Calculated properties

According to r2SCAN+rVV10//rev-vdW-DF2, the reaction Rh(hfac)(CO)2* → Rh(CO)2* + hfac* on Rh(111) precovered with 0.6 hfac per nm² (1.57 nm² cell, hfac: hexafluoroacetylacetonate) (remark: the same calculation in rev-vdW-DF2 missed its lab check on clean surfaces' barriers; the saddle is mainly another motion than the bond's breaking; the slab's lower magnetic state isn't used) has an activation barrier from the adsorbed reactant of 0.78 eV, an energy of the transition state relative to the gas-phase reactant of -3.36 eV and an energy of the transition state less that on the clean surface, both relative to the gas of 0.01 eV.

According to RPBE//rev-vdW-DF2, the reaction cyclo[CH(CH3)CH2CH2CH2CH2]* → cyclo[C(CH3)CH2CH2CH2CH2]* + H* on Ir(100) (remark: the reactant is unbound in this method, so this means little) has an activation barrier from the adsorbed reactant of 0.93 eV.